{"formula": "N substituting for O near the a-SiO2/a-InGaZnO4 interface", "case": "6.5 Å into the amorphous InGaZnO4 from interface 1, at a site bonded to 1 Ga + 1 In + 1 Zn, Fermi level at the VBM of amorphous InGaZnO4, against N2 molecules and O2 molecules", "xc": "DFT-HSE06", "remark": "one site in one model; not checked against measurements", "formation energy of the +2 charge state [eV]": 0.14, "formation energy of the 0 charge state [eV]": 4.68, "formation energy of the -1 charge state [eV]": 6.46}
{"formula": "Si vacancy near the interface in a ZrO2/SiO2/Si(001) stack", "case": "upper Si(001)/SiO2 interface 1, 1.7 Å into the Si, site with 4 Si bonding partners, EF at the VBM of Si, against Si", "xc": "DFT-HSE06", "remark": "one site in one model; includes a wider rearrangement of the stack; not checked against measurements", "formation energy of the 0 charge state [eV]": 3.51, "formation energy of the -1 charge state [eV]": 4.16}
{"formula": "CH2OH(ads) on Ni2Al3(10-11) with Al termination", "xc": "RPBE//rev-vdW-DF2", "remark": "the same calculation in rev-vdW-DF2 missed its lab check", "E_f [CH4(g)/H2O(g)/H2(g) reference] [eV]": 0.80}
{"formula": "H_i near the SiO2/Si-strained Si0.5Ge0.5(001) interface", "case": "0.6 Å into the amorphous SiO2 from interface 1, bonded to 2 Si at charge +1, bonded to 1 Si at charge -1, Fermi level at the VBM of Si0.5Ge0.5, against H2 molecules", "xc": "DFT-HSE06", "remark": "one site in one model; not checked against measurements", "formation energy of the +1 charge state [eV]": 1.11}
{"formula": "SiHCl2 adsorbed on Si-terminated PtSi(011) (axes b < a < c) precovered with 3.8 CH3 per nm²", "case": "cell cross-section 1.58 nm^2", "xc": "rev-vdW-DF2", "remark": "this method missed its lab check on clean surfaces", "E_f [HCl(g)/SiH4(g)/H2(g) reference] [eV]": -2.66, "coverage-induced change in adsorption energy from the clean surface (positive if weaker) [eV]": -0.03}
{"formula": "interstitial O in amorphous In-Ga-Zn oxide (In:Ga:Zn = 10:1:1)", "case": "at a site where it rests at charge 0 as a peroxide ion, with O bonded to Ga at 1.86 Å, In at 2.40 Å, and O bonded to Zn at 2.19 Å, In at 2.20 Å, In at 2.22 Å, Fermi level at the conduction band minimum, against ½O2", "xc": "HISS", "remark": "a learned potential made the glass; not checked against measurements, and a related check on crystals missed; one site in one model; a lower form exists", "energy required to form the defect in charge state -2 [eV]": -1.86}
{"formula": "interstitial molecular O2 in amorphous indium zinc oxide (In:Zn = 1:2)", "case": "at a site beside a void where it rests at charge 0 as a triplet O2 molecule, with O bonded to Zn at 2.44 Å, and O bonded to Zn at 2.21 Å, Zn at 2.38 Å, Fermi level at the conduction band minimum, against O2 gas", "xc": "DFT-r2SCAN", "remark": "a learned potential made the glass; not checked against measurements, and a related check on crystals missed; without dispersion; one site in one model; in a larger cell the conduction band may take its electrons", "energy required to form the defect in charge state -2 [eV]": 0.54}
{"formula": "an O vacancy near the interface of Al2O3 on As-terminated In0.5Ga0.5As(001)", "case": "3.0 Å into the amorphous Al2O3 from interface 2, the lower As-terminated (001) face of In0.5Ga0.5As against Al2O3, at a site bonded to 3 Al, Fermi level at the VBM of In0.5Ga0.5As, against O2 molecules", "xc": "DFT-HSE06", "remark": "one site in one model; includes a wider rearrangement of the stack; not checked against measurements", "formation energy of the 0 charge state [eV]": 6.32}